r2SCAN predicts that HfN5Ti4(110) [I4/mmm, #139] (8.6 Å film) has a work function of 2.43 eV.

r2SCAN gives AlNNbTi [P-6m2, #187] a volume of 13.6 Å³/atom.

PBEsol predicts that AlC2SiTi4 [P-6m2, #187] has a density of states within about 0.4 eV of the Fermi level of 0.388 states/eV per atom.

r2SCAN predicts that carbon replacing silicon in gamma-Ni2O4Si (1 in 4) has a net spin moment of the cell of 16 μB and a largest spin moment on one atom of 1.671 μB.

r2SCAN predicts that InO3Ta [C2/m, #12] has a calculated smallest direct gap of 2.107 eV.

HSE03 gives CuTa2W(110) [P4/mmm, #123] (4.6 Å film) a work function of 4.58 eV.

r2SCAN predicts that La2Ni3(110) [Cmce, #64] (6.6 Å film) (remark: doubtful: it includes the strain energy of another functional's geometry) has a surface energy of 1.12 J/m2.

HSE06 gives a neutral oxygen self-interstitial in Bi3O7Ta [C222_1, #20] (44-atom cell, from the pure elements) (remark: doubtful: it includes the strain energy of another functional's geometry) a formation energy of 0.51 eV.

PBEsol gives MoN7Ti4Zr2(001) [C2/m, #12] (13.5 Å film) a mean distance to the nearest neighbour of 2.049 Å, a distance between the film's outermost nuclei of 12.37 Å and a shortest distance between two atoms of 1.921 Å.

HSE06 gives tetragonal AgO3Ta(101) (9.6 Å film) a calculated band gap of 3.55 eV.

r2SCAN predicts that Ag2Al2Cu3(001) [C2/m, #12] (20.8 Å film) has a density of states within about 0.2 eV of the Fermi level of 0.263 states/eV per atom.

HSE06 gives bromine replacing oxygen (next to 4 La) in La2O7Zr2 pyrochlore (1 in 28) a calculated widest gap near the Fermi level of 4.084 eV, a calculated gap between filled and empty levels of 1.290 eV, a net spin moment of the cell of 1 μB and a largest spin moment on one atom of 0.079 μB.